First-principles data

| formula | space group | system | functional | remark | result |
|---|---|---|---|---|---|
| sapphire (Al2O3) | - | C replacing O (C_O), charge +3, spin 1/2, about C1 symmetry, nucleus: O with 4 Al at 1.85 to 2.00 Å, 2.51 Å from the atom with the most spin | r2SCAN on HSE06 geometries | - | oxygen-17 quadrupole coupling constant (QCC) 2.71 MHz; atomic spin population (Voronoi partitioning) 0.042 electrons |
| monoclinic HfO2 | P21/c | interstitial Ta, charge +2, spin 1/2, about C1 symmetry, nucleus: O with 1 Ta at 2.12 Å and 4 Hf at 2.13 to 2.44 Å, 2.12 Å from the atom with the most spin | PBEsol on HSE06 geometries | the sign means little, as η is near 1 | oxygen-17 quadrupole coupling constant (QCC) 1.90 MHz |
| α-quartz SiO2 | P3221 | Al on Si's site next to C on Si's site, charge 0, spin 1/2, about C1 symmetry, nucleus: O with 1 Si at 1.66 Å, with the most spin | r2SCAN on HSE06 geometries | - | oxygen-17 quadrupole coupling constant (QCC) -15.3 MHz; atomic spin population (Voronoi partitioning) 0.901 electrons |
| InGaZnO4 | P2/m, No. 10 | antisite Zn on the Ga sublattice neighboring N replacing O (Zn_Ga–N_O), Ga and Zn ordered in rows, charge +1, spin 1/2, on the O site with 2 Ga and 2 Zn at a mean 1.99 Å, about Cs symmetry, nucleus: O with 1 N at 1.35 Å and 1 In at 2.14 Å, 1.35 Å from the atom with the most spin | r2SCAN on HSE06 geometries | this charge is never the stable one | oxygen-17 quadrupole coupling constant (QCC) -11.2 MHz; atomic spin population (Voronoi partitioning) 0.319 electrons |
| HfSiO4 | I41/amd | vacancy of Hf, charge -3, spin 1/2, about Cs symmetry, nucleus: O with 1 Si at 1.61 Å and 2 Hf at 2.13 to 2.30 Å, 2.74 Å from the atom with the most spin, mean of 2 alike | DD-PBE0 on HSE06 geometries | this charge is never the stable one; the sign means little, as η is near 1 | oxygen-17 quadrupole coupling constant (QCC) -2.89 MHz |
| monoclinic Ga2O3 | - | Cu replacing Ga (Cu_Ga), charge -1, spin 1/2, on the Ga site with 6 O at a mean 2.00 Å, about C1 symmetry, nucleus: O with 2 Ga at 1.80 to 1.89 Å and 1 Cu at 2.05 Å, 2.05 Å from the atom with the most spin | DD-PBE0 on HSE06 geometries | the sign means little, as η is near 1 | oxygen-17 quadrupole coupling constant (QCC) -4.54 MHz |
| monoclinic ZrO2 | P21/c | vacancy of O next to a vacancy of Zr, charge -3, spin 1/2, on the O site with 3 Zr at a mean 2.09 Å, about C1 symmetry, nucleus: O with 4 Zr at 2.12 to 2.28 Å, 4.93 Å from the atom with the most spin | PBEsol on HSE06 geometries | the sign means little, as η is near 1 | oxygen-17 quadrupole coupling constant (QCC) -0.78 MHz |
| MgO | Fm-3m | vacancy of Mg next to a vacancy of O, charge +1, spin 1/2, about C4v symmetry, nucleus: O with 6 Mg at 2.08 to 2.14 Å, 2.95 Å from the atom with the most spin, mean of 4 alike | r2SCAN on HSE06 geometries | - | oxygen-17 quadrupole coupling constant (QCC) -0.81 MHz; atomic spin population (Voronoi partitioning) 0.036 electrons |
| rutile TiO2 | P42/mnm | Al on Ti's site next to a vacancy of O, charge 0, spin 1/2, about C1 symmetry, nucleus: O with 2 Ti at 1.81 to 2.08 Å and 1 Al at 1.86 Å, 2.08 Å from the atom with the most spin | r2SCAN on HSE06 geometries | - | oxygen-17 quadrupole coupling constant (QCC) 1.84 MHz; atomic spin population (Voronoi partitioning) 0.007 electrons |